Q: What does HISS give for KLu2FeO6 in R-3?
A: The largest single-site spin moment (m_max) is 2.885 μ_B.

Q: What does PBEsol give for RbCeS2 in R-3m (+2.4% uniaxial strain along [1-100], other dimensions held)?
A: The largest single-site spin moment (m_max) is 0.919 μ_B, the elastic strain energy is 3.593 meV/atom and the uniaxial stress σ (positive in tension) is 1.674 GPa.

Task: estimate the PBEsol+U+SOC result for RbGdIn2I6 in R3.
Answer: largest single-site spin moment (m_max) 6.847 μ_B and largest magnitude of the atomic orbital moment μL 0.006 μ_B

Task: estimate the HSE06 result for Sr2MnPbTe4 in P2/m (using the Sr2CaPbTe4 cell parameters).
Answer: largest single-site spin moment (m_max) 4.797 μ_B

Q: What does HSE06 give for NiSiO3 in R-3?
A: The largest single-site spin moment (m_max) is 1.739 μ_B.

Q: What does HSE06 give for KFePb2O6 in R3 (remark: not the ground state; doubtful: it relaxed to a cell whose proportions differ from the given one's by over 8%)?
A: The largest single-site spin moment (m_max) is 2.704 μ_B.

Task: estimate the r2SCAN+D3(BJ)-ATM result for Al3VO4Cl4 in Fmm2.
Answer: largest single-site spin moment (m_max) 1.608 μ_B

Task: estimate the HSE06 result for Ba2V3O9 in P21 (biaxial ε∥ = +0.5%, (001) plane).
Answer: largest single-site spin moment (m_max) 0.781 μ_B, elastic strain energy 0.272 meV/atom and average in-plane stress (σxx + σyy)/2 (tensile > 0) 0.594 GPa

Task: estimate the r²SCAN result for VGaF6 in R-3 (biaxial ε∥ = +1.5%, (0001) plane).
Answer: largest single-site spin moment (m_max) 1.656 μ_B, elastic strain energy 0.702 meV/atom and average in-plane stress (σxx + σyy)/2 (tensile > 0) 0.609 GPa

Q: What does AM05 give for Cu2CrAlO4 in C2/m?
A: The largest single-site spin moment (m_max) is 2.533 μ_B.

Q: What does MVS give for ordered MnHgSe0.5Te1.5 in P3m1 (remark: not the ground state)?
A: The largest single-site spin moment (m_max) is 4.483 μ_B.

Task: estimate the HSE06 result for VRuF6 in R-3.
Answer: largest single-site spin moment (m_max) 1.657 μ_B

Task: estimate the r2SCAN+rVV10 result for BaNiZnCl6 in P312.
Answer: largest single-site spin moment (m_max) 1.597 μ_B

Q: What does PBEsol give for Cs2KMoBrF5 in I4mm (biaxial ε∥ = +3%, (001) plane)?
A: The largest single-site spin moment (m_max) is 1.867 μ_B, the elastic strain energy is 5.310 meV/atom and the average in-plane stress (σxx + σyy)/2 (tensile > 0) is 1.166 GPa.

Q: What does DD-PBE0 give for LiRuF6 in P312?
A: The largest single-site spin moment (m_max) is 2.362 μ_B.

Q: What does r²SCAN give for Mg3Ti4Al in P4/mmm (using the Mg3Sc4Al cell parameters) (remark: doubtful: two programs disagree under PBEsol)?
A: The largest single-site spin moment (m_max) is 1.175 μ_B.

Task: estimate the r2SCAN+rVV10 result for MgMnC2O6 in R-3.
Answer: largest single-site spin moment (m_max) 4.469 μ_B

Q: What does r²SCAN give for EuCuSF in P4/nmm?
A: The largest single-site spin moment (m_max) is 6.800 μ_B.

Task: estimate the WC result for Fr2MoCuI6 in Fm-3m (at 1.5 GPa) (remark: not the ground state).
Answer: largest single-site spin moment (m_max) 2.284 μ_B

Task: estimate the rev-vdW-DF2+U result for Cr2P2O7 in C2/m (remark: not the ground state).
Answer: largest single-site spin moment (m_max) 3.827 μ_B

Task: estimate the r²SCAN result for defect chalcopyrite MnGa2S4.
Answer: largest single-site spin moment (m_max) 4.355 μ_B

Task: estimate the HSE06 result for CuAlF5 in Immm.
Answer: largest single-site spin moment (m_max) 0.860 μ_B

Q: What does HSE06 give for NiRhF6 in R-3 (+2.4% biaxial strain in the (0001) plane)?
A: The largest single-site spin moment (m_max) is 1.791 μ_B.

Q: What does HSE06 give for NaMoIn2F6 in Fm-3m?
A: The largest single-site spin moment (m_max) is 1.986 μ_B.